compound & space group & case & theory & remark & result \\
\hline
hydroxylated wurtzite ZnO(0001), with 5.6 bridging OH per nm² & - & recoil ejection of OH from the surface, recoil: 4.499 eV to whole OH, direction: outward normal, O-Zn bonds to surface: 3, depth of group's O below highest atom: 0.96 Å, cell: 1.08 nm², temperature: 0 K, one trajectory & r²SCAN molecular dynamics & - & outward normal displacement Δz of OH at 7.74 fs 0.54 Å; outward normal displacement Δz of OH at 16.45 fs 1.06 Å; outward normal displacement Δz of OH at 25.45 fs 1.52 Å; outward normal displacement Δz of OH at 37.45 fs 2.03 Å; outward normal displacement Δz of OH at 50.95 fs 2.51 Å \\
bare Ir(111) & - & band of the symmetric Ir-N stretch of N bonded to two C and two Ir (mixed with the motion of the slab's own bonds; one mode per cell) at the reacting site before the step NMe2* + H* → HNMe2 (earlier: HNMe2 dissociates at a bond to H), 1.0 nm² cell & GGA-PBEsol & - & d$_{avg}$ of the bonds involved in the stretching mode 2.118 Å \\
bare C54-TiSi2(001) & - & O atom (bonded to C, and to Si and Ti of the surface; one of 2 alike) of intact adsorbed Mo(CO)6, coverage 0.64 per nm² & PBEsol ΔSCF on r²SCAN+rVV10 geometries & its lab check passed, but had no case like this; the thin slab distorts; the surface is metastable, as it has a lower form; at best metastable, as a reacted form is lower & O 1s binding energy (referenced to the Fermi level, calibrated to one measured line) 531.83 eV \\
Al/W co-substituted Pca2₁ Hf$_{0.5}$Zr$_{0.5}$O$_2$ (Al on 6.25% of cation sites, W on 3.12% of cation sites) & - & unstressed, a single quasi-random Zr$_{15}$Hf$_{14}$Al$_2$WO$_{64}$ supercell, uniform P reversal in which polar and spacer layers trade places & r²SCAN+rVV10 & another path to the same state is lower & volume per cation at the transition state 35.11 Å3; theoretical band gap E$_g$ (at the transition state) 3.23 eV \\
m-hafnium dioxide & - & carbon substitutional on oxygen paired with a magnesium substitutional on hafnium, charge +1, spin 1/2, on the O site with 3 Hf at a mean 2.08 Å, about C1 symmetry, nucleus: Hf with 6 O at 2.03 to 2.23 Å and 1 C at 2.40 Å, 2.4 Å from the atom with the most spin & HSE & the isotropic part lacks core polarization & ¹⁷⁷Hf HFC principal value A$_{ii}$ (lowest in magnitude) 63.5 MHz; principal component of A(¹⁷⁷Hf) with the second-largest magnitude 64.4 MHz; largest-magnitude principal value of the ¹⁷⁷Hf hyperfine tensor 81.8 MHz \\
a bilayer of GaSe-type In2SSe (S-In-In-Se from the bottom) in AbbA CaaC stacking & - & sites lettered from the bottom, anions in capitals & DFT-LDA & not checked against measurements & energy referenced to the AbbA BccB configuration 2.71 meV per unit cell; perpendicular distance between facing atomic planes of neighbouring layers 2.853 Å; potential step (top vacuum minus bottom vacuum) 333.2 mV; interlayer shear mode (SM) frequency for rigid layers 14.7 cm-1; rigid-layer breathing mode frequency 25.8 cm-1 \\
gas-phase oxidative addition Ru(cymene) + HF → RuH(cymene)F & - & cymene: p-cymene & ωB97X-V & - & Ru partial charge in the first reactant (Hirshfeld scheme) 0.19 e \\
iridium monosilicide (IrSi) & Pnma & migration of the manganese interstitial, lattice parameters b < a < c & optB86b-vdW on r²SCAN geometries & not checked against measurements & diffusion barrier along [010] 1.87 eV; in-plane migration barrier, (100) plane 1.87 eV; 3D migration barrier 1.98 eV; highest saddle-point energy along the Mn diffusion path relative to bulk Mn 3.23 eV \\
Ga dangling bond with two As and one O back-bond near the Al$_2$O$_3$/cation-terminated In$_{0.5}$Ga$_{0.5}$As(001) interface & - & 0.5 Å into the In0.5Ga0.5As from interface 1, the upper cation-terminated (001) face of In0.5Ga0.5As against Al2O3, total charge 0, reaction: Ga• + HF → Ga-F + H & r²SCAN+rVV10 & one path at one site in one model; the released atom ends up bonded, not free; an end point may not be fully relaxed; the path dips below its start; the reactants have a lower arrangement; not checked against measurements & ΔE$_{IS}$ vs. DB⁰ + HF(g) -0.59 eV \\
molybdenum mononitride (MoN) & Pnma & zirconium diffusing by the vacancy mechanism, on the Mo site, paired with a V_Mo, axes b < c < a & RPBE on r²SCAN geometries & not checked against measurements; the perfect host can distort, which makes this less sure; a structure wasn't relaxed in its final electronic state; activation energies built on it missed their lab check & diffusion barrier along [010] 3.10 eV; in-plane (100) migration barrier, upper bound 3.14 eV; upper bound on the migration barrier for three-dimensional diffusion 3.14 eV; highest transition-state energy among the impurity hops, referenced to the ground-state impurity–vacancy complex 2.49 eV \\
Si-O bond-breaking step in wet etching of low-k OSG (modeled by the Si(CH$_3$)F$_2$-OSiH$_3$ cluster) by HF plus H$_3$O⁺ in water & - & 3 more waters included explicitly, 1 mol dm⁻³ etchant with its components already associated, proceeds associatively & ωB97M-V/C-PCM//B3LYP-D4 & this method missed its lab check & largest free energy barrier at 25 °C measured from the reactants or any preceding minimum 84.2 kJ mol⁻¹; log10 k (Eyring, per bond, k in s⁻¹, 25 °C, 1 M preassociated etchant) -2.0 \\
monoclinic zirconium oxide & P2$_1$/c & chlorine substitutional on oxygen paired with a niobium substitutional on zirconium, charge +1, spin 1/2, on the O site with 3 Zr at a mean 2.09 Å, about C1 symmetry, nucleus: O with 2 Zr at 2.08 to 2.10 Å and 1 Nb at 2.11 Å, 2.11 Å from the atom with the most spin & HSE & - & smallest-magnitude principal value of the ¹⁷O hyperfine tensor 5.66 MHz; ¹⁷O HFC principal value A$_{ii}$ (second largest in magnitude) 6.88 MHz; oxygen-17 hyperfine interaction tensor eigenvalue farthest from zero -9.62 MHz; core spin-polarisation contribution to A$_{iso}$(¹⁷O) 2.68 MHz \\
Al & Fm-3m & randomly placed Mo atoms on Al sites, 12.0 per 100 lattice sites & GGA-PBEsol & - & RMS atomic displacement from lattice sites 0.12 Å; max. principal strain vs. ideal crystal of equal volume, any cell, ±2 % points 0.8 % \\
antimonselite (antimony(III) selenide) & - & rhenium substitutional on antimony, 4c Wyckoff site, 5 Se neighbors, mean distance 2.84 Å & DD-RSH-CAM & this charge state isn't settled & d$_{min}$(Re–Se), q = 0 2.40 Å; off-center displacement of Re (charge state 0) 0.28 Å; d$_{min}$(Re–Se), q = -1 2.40 Å; off-center displacement of Re (charge state -1) 0.27 Å \\
C-type scandium(III) oxide & - & scandium vacancy paired with hydrogen in an interstitial position, q = 0, 6-fold coordinated Sc site, host Sc–O bond lengths 2.08–2.16 Å & r²SCAN & - & q$_{Bader}$(O) for one atom 1.5 Å from the defect center -1.41 e; q$_{Bader}$(O) for one atom 1.9 Å from the defect center -1.34 e; O Bader charge (mean of 3 atoms, 2.6 Å from defect centre) -1.32 e; q$_{Bader}$(Sc) for one atom 3.0 Å from the defect center 2.07 e; Sc Bader charge (mean of 2 atoms, 3.2 Å from defect centre) 2.08 e; q$_{Bader}$(O) for one atom 3.4 Å from the defect center -0.75 e \\
MoI$_4$ + BCl$_3$ → MoClI$_3$ + BCl$_2$I (gas-phase ligand exchange) & - & - & r²SCAN-D4//ωB97X-D3(BJ) & not checked against measurements & ΔH of reaction at 298 K 34.6 kJ mol⁻¹ \\